| Crystal | Space group | Case | Functional | Remark | Result |
|---|---|---|---|---|---|
| L12 TaIr3 | Pm-3m | - | r2SCAN | not checked against measurements | electron-phonon coupling strength λ 0.208; transport e-ph coupling strength λ_tr 0.201; logarithmic average phonon frequency ω_log 18.6 meV |
| α-cristobalite SiO₂(101) with a single-silanol density of 4.9 nm⁻² | - | band of the Si-O stretch of OH bonded to Si (mixed with the bend of OH bonded to Si; motion of the slab's own bonds; one mode per cell) at the reacting site before the step O-H* + SiMe3Cl → O-SiMe2Cl* + CH4, slab model with a cell area of 1.6 nm² | rev-vdW-DF2 | - | mean bond distance of the stretching bonds 1.645 Å |
| Mo(C₂H₅)F₂(ads) → MoF₂(ads) + C₂H₅(ads) on Mo(110) | - | - | rev-vdW-DF2 | this method missed its lab check | activation barrier relative to the adsorbed reactant 0.36 eV |
| α-Al₂O₃ | - | Mg substituting for Al (MgAl), direction-averaged, q = -1, n_def = 1e20 cm⁻³, carrier-phonon scattering not included | r²SCAN + T-matrix and Boltzmann transport | this method missed its lab check on dopants that give free carriers | κ_lat at room temperature with the defects modeled as pure mass disorder 39.5 W/m·K |
| oxygen interstitial defect in a-Ga-Zn-O, Ga/Zn = 5/1 | - | at a site where it rests at charge 0 as a peroxide ion, with O bonded to Ga at 1.94 Å, Ga at 2.27 Å, and O bonded to Ga at 1.92 Å, Zn at 2.25 Å, Ga at 2.32 Å | HSE06 | a learned potential made the glass; not checked against measurements, and a related check on crystals missed; a single hole may be bound too weakly; one site in one model | charge-state transition level (0/-1) under the CBM 1.87 eV; charge-state transition level (-1/-2) under the CBM 1.84 eV; acceptor ionization energy (0/-1) 1.50 eV; charge-state transition level (-1/-2) referenced to the VBM 1.53 eV |
| Si | - | substitutional Cu (CuSi), charge 0, spin 1/2, about Cs symmetry, nucleus: Si with 4 Si at 2.36 to 2.37 Å, 3.87 Å from the atom with the most spin, mean of 2 alike | HSE06 | not the lowest state that a search found; not HSE06's ground state; may be spin-contaminated; sensitive to the k-mesh; the isotropic part lacks core polarization | ²⁹Si principal hyperfine coupling constant (smallest in magnitude) -8.68 MHz; intermediate-magnitude principal value of the ²⁹Si hyperfine tensor -9.00 MHz; largest-magnitude principal value of the ²⁹Si hyperfine tensor -19.7 MHz |
| AlN(0001) with 75% of the surface Al atoms bearing NH₂ and 25% bearing NH₃ | - | aniline adsorbed, 1.00 nm² periodic slab model | transition-state theory on HSE06-D3(BJ)//r²SCAN+rVV10 | not checked against measurements; the polar slab has an unscreened field | Arrhenius E_des for intact molecular desorption at 250 °C 0.54 eV; common logarithm of k_des in s⁻¹ for the molecularly adsorbed species leaving intact at 150 °C 10.2; common logarithm of k_des in s⁻¹ for the molecularly adsorbed species leaving intact at 250 °C 11.5; common logarithm of k_des in s⁻¹ for the molecularly adsorbed species leaving intact at 350 °C 12.3; common logarithm of k_des in s⁻¹ for the molecularly adsorbed species leaving intact at 450 °C 12.9 |
| formation of [Y(C₂H₄NO₂)(H₂O)₆]²⁺ and 2 H₂O from [Y(H₂O)₈]³⁺ and C₂H₄NO₂⁻ in aqueous solution | - | ligand, in any protonation state: glycinate | r²SCAN-D4/SMD//B3LYP-D4 with 12 explicit outer waters | the same calculation in ωB97M-V/SMD missed its lab check; the method's mean absolute error on like measurements is 1.9 log units | binding constant expressed as log10 K at 25 °C 4.7 |
| Ag at the Σ5 CSL twist boundary on the (001) plane of fcc Cu | - | replacing Cu, 3.13 solute atoms per nm² | PBEsol + Landauer transport | the same calculation in r2SCAN missed its lab check on pure metals' clean boundaries; may not be converged | solute-induced increase in specific grain boundary resistance 0.005 fΩ m²; area-specific resistance 0.165 fΩ m²; mean electron reflection probability 15.5 %; ballistic Landauer conductance per unit area 0.9381 ×10¹⁵ S/m² |
| amorphous multicomponent oxide with In, Ga and Zn cations in a mole ratio of 10:1:1 | - | In atom (neighbours O at 2.01, 2.04 and 2.07 Å; H at 1.77 Å; nearest metal Ga at 3.32 Å; 1.77 Å from the defect) at an O vacancy holding two H (charge +2; as one H on metal and a hydroxyl; the missing O was bonded to 3 In; nearest metals In at 1.8 Å, In at 2.3 Å, In at 2.3 Å, In at 3.2 Å and In at 3.6 Å) | HSE06 ΔSCF on r²SCAN geometries | not checked against measurements; a learned potential made the glass; without the cell's charged background, about 0.2 eV higher per unit of positive charge | In 3d XPS binding energy shift vs. the mean over In atoms in the defect-free film 0.69 eV |
| amorphous TiO₂ film surface with an areal OH density of 4.1/nm² | - | HfCl4 adsorbed on a full inhibitor layer of acetylacetone (enol) (bound by Hacac + OH* → C5H7O2* + H2O; 2.0 per nm²), 1.46 nm² periodic slab model | optB88-vdW//r²SCAN+rVV10 | not checked against measurements; one patch of a glass that a learned potential made | molecular adsorption energy, E(surface + molecule) − E(surface) − E(molecule) -1.92 eV |
| wurtzite GaN | P63mc | interstitial Mo, net spin 3 μB at charge +3 and 2 μB at charge +2 | HSE06 | such values missed their lab check | full width at half maximum of the emission band at 0 K for electron capture at charge +3 0.39 eV; PL band width W(0 K) for hole capture by the +2 state 0.40 eV |
| baddeleyite-type HfO₂ | - | interstitial C atom (Cᵢ), total magnetic moment 1 μB for q = -1 and 0 μB for q = -2, metastable configuration at q = -1 | HSE06 | one charge is never the lowest (negative U) | mass-weighted structural difference ΔQ = (Σ m_i ΔR_i²)^½ between charge states -1 and -2 2.86 amu^½ Å; maximum ionic displacement between the -1 and -2 charge states 0.28 Å |
| a-InGaO (In:Ga = 1:5) | - | In atom (neighbours O at 2.10, 2.13, 2.14, 2.24 and 2.58 Å; nearest metal Ga at 3.12 Å; 3.55 Å from the defect) with the most spin in its sphere at an O vacancy holding one H (charge 0; as H on metal; the missing O was bonded to 3 Ga; nearest metals Ga at 1.7 Å, Ga at 1.8 Å, Ga at 2.2 Å, Ga at 3.4 Å and Ga at 3.5 Å) | HSE06 on r²SCAN geometries | not checked against measurements; a learned potential made the glass; it may ionize in a larger cell; this method's Ga and In couplings were 30 to 70% too small in two measured radicals; the isotropic part lacks core polarization; this form is never the stable one in HSE06 | isotropic hyperfine constant A_iso of ¹¹⁵In 3681 MHz; smallest-magnitude principal value of the ¹¹⁵In hyperfine tensor 3622 MHz; A_mid(¹¹⁵In) (hyperfine principal value of intermediate magnitude) 3623 MHz; principal hyperfine parameter A_ii of ¹¹⁵In (largest in magnitude) 3797 MHz |
| bare MgO(100) | - | O atom (bonded to C, and to Mg of the surface; one of 2 alike) of intact adsorbed CO2, coverage 0.71 per nm² | r²SCAN ΔSCF on r²SCAN+rVV10 geometries | not checked against measurements | O 1s binding energy shift relative to O bonded to C in gas-phase CO₂ -5.32 eV; initial-state contribution to the O 1s core-level shift relative to O bonded to C in gas-phase CO₂ -3.27 eV; O 1s final-state shift (screening part only) vs. C-bonded O in CO₂(g) -2.05 eV |
| low-density a-InGaZnO₄ (ρ = 5.53 g/cm³) | - | Zn atom (with a share of the trapped electrons; neighbours O at 1.98, 2.05 and 2.07 Å; nearest metal In at 2.57 Å; 2.03 Å from the defect) at an O vacancy (charge 0; the missing O was bonded to 3 In and 1 Zn; nearest metals In at 1.7 Å, Zn at 2.0 Å, In at 2.5 Å, In at 2.9 Å and In at 2.9 Å) | HSE06 on r²SCAN geometries | such values missed their lab check; a learned potential made the glass | electric quadrupole interaction constant C_Q(⁶⁷Zn) 17.5 MHz; asymmetry parameter of the nuclear quadrupole interaction 0.27 |
| Si–Si bond cleavage in the silicon cluster model Si(SiH₃)₂(OH)-SiH₃ by OH⁻ in the presence of N(CH₃)₄⁺ in aqueous solution | - | 3 extra explicit H2O, [preassociated etchant] = 1 M, associative mechanism | ωB97M-V/SMD//B3LYP-D4 | this method missed its lab check | reactant complex (RC) electronic energy relative to infinitely separated reactants -90.7 kJ/mol; electronic energy of transition state 1 (silicon–oxygen bond formation) referenced to the infinitely separated reactants -45.8 kJ/mol; E_el(INT1, adduct) − E_el(separated reactants) -71.9 kJ/mol; electronic energy change from the separated reactants to the second transition state, in which the Si–Si bond is cleaved -51.3 kJ/mol; ΔE_elec of INT2 (bond broken, new group on the center) vs. separated reactants -68.2 kJ/mol; electronic energy of the third transition state (hydrogen transfer) with respect to the separated reactants -59.8 kJ/mol |
| O-deficient, Ni-doped monoclinic ZrO₂ (P21/c), 6.25% of cation sites holding Ni and 3.12% of O sites empty for charge neutrality | - | stress-free, Zr₃₀Ni₂O₆₂ SQS supercell, one configuration | PBEsol | - | mean static k value at fixed strain 19.9; lowest principal static dielectric constant at constant strain 16.7; intermediate principal component of the static permittivity tensor (clamped) 20.8; largest principal low-frequency dielectric constant, clamped (fixed strain) 22.1 |
| S on O's site near the interface of amorphous Al2O3 on monolayer MoS2 | - | 1.0 Å from interface 1 in a-Al₂O₃, coordinated by 3 Al | r²SCAN+rVV10 | one site in one model; includes a wider rearrangement of the stack; not converged with the cell's size; the same calculation in HSE06 missed its lab check | CTL (+2/0) referenced to the VBM of single-layer MoS₂ 0.36 eV |
| InI(g) + e⁻ → In(g) + I⁻(g) | - | - | B2GP-PLYP-D3(BJ)//ωB97X-D3(BJ) | not checked against measurements | reaction threshold energy from thermochemistry at 0 K 0.40 eV |
| 4H-SiC | - | P substituting for C neighboring P substituting for Si (PC–PSi), 4H polytype, charge 0, on the C site with 4 Si at 1.88 to 1.90 Å and the Si site with 4 C at 1.88 to 1.89 Å, atom: C with 1 P at 1.81 Å and 3 Si at 1.89 to 1.90 Å, 1.8 Å from the defect | PBEsol ΔSCF on r²SCAN geometries | such values missed their lab check | C 1s XPS chemical shift vs. the equivalent site in the defect-free crystal 0.32 eV; ΔE_B(C 1s) relative to the perfect-crystal C site average 0.29 eV |
| otherwise clean Si(001)-2×1, with its top layer of Ge | - | reaction SiHCl* → Si* + HCl(g) (elimination from an adsorbed fragment; the group's Cl leaves with one of its own H atoms) bridging neighbouring atoms of two dimers in one row (Ge and Ge), 2.36 nm² cell | HSE06-D3(BJ)//r²SCAN+rVV10 | not checked against measurements; a lower path may exist; the products lie above the transition state; the saddle covers only part of the step | E_a from the start of the path 1.08 eV; overall energy barrier including desorption (largest rise from any state to a later one) 1.86 eV |
| gas-phase dissociative electron attachment e⁻ + SiMe3(vinyl) → SiMe3⁻ + C2H3 | - | - | CCSD(T)//ωB97X-D3(BJ) | not checked against measurements | reaction threshold energy from thermochemistry at 0 K 3.39 eV |
| amorphous multicomponent oxide with In, Ga and Zn cations in a mole ratio of 1:2:1 | - | O atom (neighbours Ga at 1.88 Å (which has 4 O), Zn at 2.03 Å (4 O), Zn at 2.05 Å (4 O); 3.58 Å from the defect) at an O vacancy (charge +2; the missing O was bonded to 1 In and 2 Ga; nearest metals In at 1.8 Å, Ga at 2.1 Å, Ga at 2.9 Å, Zn at 3.2 Å and Ga at 3.3 Å) | r²SCAN with half a core hole | such values missed their lab check; a learned potential made the glass | defect-induced shift of the same atom's O K-edge onset 0.02 eV; shift in the center of gravity of the O K-edge absorption relative to the same atom without the defect -0.67 eV |